Computed values

rhombohedral NbZr3C4 (R-3m), point defect V_C^0 (next to 3 Nb and 3 Zr), supercell size: 32 atoms | DFT-PBEsol | average nearest-neighbor outward relaxation at the defect site: 0.077 Å | maximum change in position of a host atom: 0.102 Å
trigonal Al2Ga4As5Sb (P3m1), point defect As_Ga^0 (site 4 of 4), supercell size: 36 atoms | DFT-PBE | average nearest-neighbor outward relaxation at the defect site: 0.124 Å | maximum change in position of a host atom: 0.131 Å
monoclinic Ge2STe (Cm), point defect V_S^0, supercell size: 36 atoms | DFT (LDA) | average nearest-neighbor outward relaxation at the defect site: -0.088 Å | maximum change in position of a host atom: 0.332 Å
AlZr2C MAX phase, point defect V_C^0, supercell size: 32 atoms | DFT-r2SCAN | average nearest-neighbor outward relaxation at the defect site: 0.069 Å | maximum change in position of a host atom: 0.070 Å
tetragonal sodium borohydride (NaBH4) (P42/nmc), point defect V_Na^0, supercell size: 24 atoms | DFT-PBEsol | average nearest-neighbor outward relaxation at the defect site: 0.050 Å | maximum change in position of a host atom: 0.819 Å
LaSc3N4 (Cmmm), neutral N vacancy (next to 2 La and 4 Sc), 32-atom cell | DFT-PBE | average nearest-neighbor outward relaxation at the defect site: 0.113 Å | maximum change in position of a host atom: 0.255 Å
InGaAl2N4 (Pm), neutral Al vacancy (site 2 of 2), 32-atom cell | DFT-r2SCAN | average nearest-neighbor outward relaxation at the defect site: 0.293 Å | maximum change in position of a host atom: 0.347 Å
rutile germanium dioxide, point defect V_Ge^0, supercell size: 24 atoms | DFT-PBEsol | average nearest-neighbor outward relaxation at the defect site: 0.066 Å | maximum change in position of a host atom: 0.086 Å
rhombohedral Ti3Zr2N5 (R-3m), point defect V_Zr^0, supercell size: 40 atoms | DFT-PBEsol | average nearest-neighbor outward relaxation at the defect site: 0.051 Å | maximum change in position of a host atom: 0.082 Å
Ta7Nb (Im-3m), neutral Ta-on-Nb antisite, 32-atom cell | DFT-PBE | average nearest-neighbor outward relaxation at the defect site: 0.009 Å | maximum change in position of a host atom: 0.017 Å
Mg2SnSiN4 (I-4), neutral Si vacancy, 40-atom cell | DFT-PBE | average nearest-neighbor outward relaxation at the defect site: 0.433 Å | maximum change in position of a host atom: 0.436 Å
SnGe2S3 (P3m1), neutral Ge vacancy (site 2 of 2), 24-atom cell | DFT-PBEsol | average nearest-neighbor outward relaxation at the defect site: 0.095 Å | maximum change in position of a host atom: 0.254 Å
trigonal TiZrHfN3 (P3m1), point defect V_Ti^0, supercell size: 24 atoms | DFT-PBEsol | average nearest-neighbor outward relaxation at the defect site: 0.091 Å | maximum change in position of a host atom: 0.092 Å
trigonal TaZr2C3 (P-3m1), point defect V_C^0 (next to 3 Ta and 3 Zr), supercell size: 24 atoms | DFT-r2SCAN | average nearest-neighbor outward relaxation at the defect site: 0.075 Å | maximum change in position of a host atom: 0.096 Å
trigonal Al3Ga2In3N8 (P3m1), point defect V_N^0 (site 6 of 8), supercell size: 48 atoms | DFT-r2SCAN | average nearest-neighbor outward relaxation at the defect site: -0.059 Å | maximum change in position of a host atom: 0.293 Å
W2Se3Te (P3m1), neutral W vacancy (next to 6 Se), 24-atom cell | PBE+D3(BJ) | average nearest-neighbor outward relaxation at the defect site: -0.024 Å | maximum change in position of a host atom: 0.045 Å